Computed values

Crystal, Case, Functional, Remark, Result
Si2Cl6 on the bare nickel (111) surface, "coverage 1.20 per nm², intact", r²SCAN+rVV10, "at best metastable, as a reacted form is lower in r2SCAN+rVV10", "slab deformation energy 0.01 eV; distortion energy of the adsorbate, E_dist,ads 0.08 eV; E_int between the deformed adsorbate and surface -0.83 eV; ΔEc,nl on adsorption (nonlocal dispersion term) -0.65 eV"
trimethyl(methylcyclopentadienyl)platinum(IV) on the clean Cu(100) surface, "coverage 0.99 per nm², intact", r²SCAN+rVV10, "partly dissociated, with a bond stretched by over 18%", "slab deformation energy 0.17 eV; distortion energy of the adsorbate, E_dist,ads 3.30 eV; E_int between the deformed adsorbate and surface -5.09 eV; ΔEc,nl on adsorption (nonlocal dispersion term) -1.06 eV"
"W(CO)6/GaAs(110), clean surface", "coverage 0.74 per nm², intact", r²SCAN+rVV10, -, "slab deformation energy 0.01 eV; distortion energy of the adsorbate, E_dist,ads 0.01 eV; E_int between the deformed adsorbate and surface -0.60 eV; ΔEc,nl on adsorption (nonlocal dispersion term) -0.38 eV"
SiMe2(NMe2)2 adsorbed on bare hexagonal La2O3(0001), "coverage 0.83 per nm², intact", r²SCAN+rVV10, -, "slab deformation energy 0.95 eV; distortion energy of the adsorbate, E_dist,ads 4.00 eV; E_int between the deformed adsorbate and surface -6.09 eV; ΔEc,nl on adsorption (nonlocal dispersion term) -0.78 eV"
"SiH2(NEt2)2 adsorbed on Si0.5Ge0.5(100), with OH on each dimer's Si and H on its Ge, on alternate sides of the row", "coverage 0.41 per nm², intact", r²SCAN+rVV10, one random arrangement of the alloy, "slab deformation energy 0.16 eV; distortion energy of the adsorbate, E_dist,ads 0.17 eV; E_int between the deformed adsorbate and surface -1.20 eV; ΔEc,nl on adsorption (nonlocal dispersion term) -0.51 eV"
"O2 adsorbed on TiN(111), with a full layer of F in the places of the next N", "coverage 1.08 per nm², intact", r²SCAN+rVV10, an idealized termination; a bond of the surface opens, "slab deformation energy 2.65 eV; distortion energy of the adsorbate, E_dist,ads 1.32 eV; E_int between the deformed adsorbate and surface -6.44 eV; ΔEc,nl on adsorption (nonlocal dispersion term) -0.25 eV; change in zero-point energy upon adsorption 0.07 eV; highest normal-mode wavenumber of the adsorbate in the harmonic approximation 925 cm-1"
"W(CO)6 on the unhydroxylated, clean rutile TiO2(110) slab", "coverage 0.87 per nm², intact", r²SCAN+rVV10, -, "slab deformation energy 0.06 eV; distortion energy of the adsorbate, E_dist,ads 0.12 eV; E_int between the deformed adsorbate and surface -1.09 eV; ΔEc,nl on adsorption (nonlocal dispersion term) -0.54 eV"
acetic acid adsorbed on bare 4H-SiC(11-20), "coverage 0.93 per nm², intact", r²SCAN+rVV10, "at best metastable, as a reacted form is lower in r2SCAN+rVV10", "slab deformation energy 0.88 eV; distortion energy of the adsorbate, E_dist,ads 3.09 eV; E_int between the deformed adsorbate and surface -6.32 eV; ΔEc,nl on adsorption (nonlocal dispersion term) -0.34 eV"
SiH(NMe2)3 adsorbed on bare GaN(10-10), "coverage 1.01 per nm², intact", r²SCAN+rVV10, "at best metastable, as a reacted form is lower in r2SCAN+rVV10", "slab deformation energy 0.37 eV; distortion energy of the adsorbate, E_dist,ads 0.82 eV; E_int between the deformed adsorbate and surface -3.36 eV; ΔEc,nl on adsorption (nonlocal dispersion term) -0.76 eV"
NO on the bare Ta-terminated θ-TaN(0001) surface, "coverage 1.12 per nm², intact", r²SCAN+rVV10, "the surface is metastable, as it has a lower form; at best metastable, as a reacted form is lower in r2SCAN+rVV10", "slab deformation energy 0.08 eV; distortion energy of the adsorbate, E_dist,ads 1.94 eV; E_int between the deformed adsorbate and surface -7.00 eV; ΔEc,nl on adsorption (nonlocal dispersion term) -0.21 eV; change in zero-point energy upon adsorption 0.04 eV; highest normal-mode wavenumber of the adsorbate in the harmonic approximation 993 cm-1"
"acetylacetone (enol) adsorbed on hydroxylated α-Al2O3(1-102), with 4.1 terminal OH and 4.1 bridging OH per nm²", "coverage 0.82 per nm², intact", r²SCAN+rVV10, "at best metastable, as a reacted form is lower in r2SCAN+rVV10", "slab deformation energy 0.48 eV; distortion energy of the adsorbate, E_dist,ads 0.57 eV; E_int between the deformed adsorbate and surface -2.85 eV; ΔEc,nl on adsorption (nonlocal dispersion term) -0.47 eV"
EtOH adsorbed on bare zinc-blende ZnS(110), "coverage 0.82 per nm², intact", r²SCAN+rVV10, -, "slab deformation energy 0.18 eV; distortion energy of the adsorbate, E_dist,ads 0.03 eV; E_int between the deformed adsorbate and surface -1.30 eV; ΔEc,nl on adsorption (nonlocal dispersion term) -0.21 eV"
SF6 on the bare aluminum (111) surface, "coverage 0.91 per nm², intact", r²SCAN+rVV10, "at best metastable, as a reacted form is lower in r2SCAN+rVV10", "slab deformation energy 0.00 eV; distortion energy of the adsorbate, E_dist,ads 0.00 eV; E_int between the deformed adsorbate and surface -0.20 eV; ΔEc,nl on adsorption (nonlocal dispersion term) -0.15 eV"
WF6 adsorbate on bixbyite Y2O3(111) bearing 9.3 F per nm² from fluorination, "coverage 0.52 per nm², intact", r²SCAN+rVV10, one of several forms of this termination, "slab deformation energy 1.07 eV; distortion energy of the adsorbate, E_dist,ads 2.87 eV; E_int between the deformed adsorbate and surface -6.40 eV; ΔEc,nl on adsorption (nonlocal dispersion term) -0.43 eV"
"atomic N adsorbed on fluorinated wurtzite ZnO(0001), with 5.6 bridging F per nm²", coverage 0.92 per nm², r²SCAN+rVV10, the slab has an unscreened polarization field; a bond of the surface opens, "slab deformation energy 2.26 eV; E_int between the deformed adsorbate and surface -4.05 eV; ΔEc,nl on adsorption (nonlocal dispersion term) -0.10 eV; change in zero-point energy upon adsorption 0.11 eV; highest normal-mode wavenumber of the adsorbate in the harmonic approximation 1018 cm-1"
RuCp2 adsorbed on bare Au(111), "coverage 0.86 per nm², intact", r²SCAN+rVV10, the real surface's reconstruction is left out, "slab deformation energy 0.01 eV; distortion energy of the adsorbate, E_dist,ads 0.00 eV; E_int between the deformed adsorbate and surface -0.83 eV; ΔEc,nl on adsorption (nonlocal dispersion term) -0.54 eV"
EtOH adsorbed on bare rutile GeO2(110), "coverage 0.93 per nm², intact", r²SCAN+rVV10, -, "slab deformation energy 0.51 eV; distortion energy of the adsorbate, E_dist,ads 0.19 eV; E_int between the deformed adsorbate and surface -2.56 eV; ΔEc,nl on adsorption (nonlocal dispersion term) -0.35 eV"
SF6 adsorbed on bare In0.5Ga0.5As(110), "coverage 0.69 per nm², intact", r²SCAN+rVV10, "the alloy is an ordered stand-in; at best metastable, as a reacted form is lower in r2SCAN+rVV10", "slab deformation energy 0.00 eV; distortion energy of the adsorbate, E_dist,ads 0.01 eV; E_int between the deformed adsorbate and surface -0.31 eV; ΔEc,nl on adsorption (nonlocal dispersion term) -0.21 eV"
CHF3 on the bare platinum (111) surface, "coverage 0.94 per nm², intact", r²SCAN+rVV10, -, "slab deformation energy 0.00 eV; distortion energy of the adsorbate, E_dist,ads 0.00 eV; E_int between the deformed adsorbate and surface -0.30 eV; ΔEc,nl on adsorption (nonlocal dispersion term) -0.20 eV; change in zero-point energy upon adsorption 0.00 eV; highest normal-mode wavenumber of the adsorbate in the harmonic approximation 3031 cm-1"
PH3 on the bare niobium (110) surface, "coverage 0.81 per nm², intact", r²SCAN+rVV10, "partly dissociated, with a bond stretched by over 18%; at best metastable, as a reacted form is lower in r2SCAN+rVV10", "slab deformation energy 0.20 eV; distortion energy of the adsorbate, E_dist,ads 0.90 eV; E_int between the deformed adsorbate and surface -3.19 eV; ΔEc,nl on adsorption (nonlocal dispersion term) -0.24 eV; change in zero-point energy upon adsorption -0.06 eV; highest normal-mode wavenumber of the adsorbate in the harmonic approximation 2371 cm-1"
HCOOH adsorbed on hydroxylated β-Ga2O3(010) with 5.8 terminal OH and 5.8 bridging OH per nm², "coverage 0.73 per nm², intact", r²SCAN+rVV10, "partly dissociated, with a bond stretched by over 18%; at best metastable, as a reacted form is lower in r2SCAN+rVV10", "slab deformation energy 0.82 eV; distortion energy of the adsorbate, E_dist,ads 0.84 eV; E_int between the deformed adsorbate and surface -2.96 eV; ΔEc,nl on adsorption (nonlocal dispersion term) -0.24 eV; change in zero-point energy upon adsorption -0.03 eV; highest normal-mode wavenumber of the adsorbate in the harmonic approximation 3005 cm-1"
"WF6 on hydroxyl-covered monoclinic ZrO2 (-111) with μ1-OH, bridging OH and H2O densities of 2.3, 2.3 and 2.3 nm⁻², respectively", "coverage 0.75 per nm², intact", r²SCAN+rVV10, "partly dissociated, with a bond stretched by over 18%; a bond of the surface opens", "slab deformation energy 3.46 eV; distortion energy of the adsorbate, E_dist,ads 5.97 eV; E_int between the deformed adsorbate and surface -12.21 eV; ΔEc,nl on adsorption (nonlocal dispersion term) -0.59 eV"
"HCOOH on mono-F-terminated Si(100)-(2×1), both dimer atoms carrying one F each", "coverage 0.85 per nm², intact", r²SCAN+rVV10, "at best metastable, as a reacted form is lower in r2SCAN+rVV10", "slab deformation energy 0.05 eV; distortion energy of the adsorbate, E_dist,ads 0.04 eV; E_int between the deformed adsorbate and surface -0.83 eV; ΔEc,nl on adsorption (nonlocal dispersion term) -0.20 eV; change in zero-point energy upon adsorption 0.05 eV; highest normal-mode wavenumber of the adsorbate in the harmonic approximation 3576 cm-1"
"CHF3-adsorbed hydroxylated bixbyite In2O3 (111) surface, 3.4 bridging OH groups/nm²", "coverage 0.56 per nm², intact", r²SCAN+rVV10, -, "slab deformation energy 0.02 eV; distortion energy of the adsorbate, E_dist,ads 0.01 eV; E_int between the deformed adsorbate and surface -0.54 eV; ΔEc,nl on adsorption (nonlocal dispersion term) -0.16 eV; change in zero-point energy upon adsorption 0.01 eV; highest normal-mode wavenumber of the adsorbate in the harmonic approximation 3148 cm-1"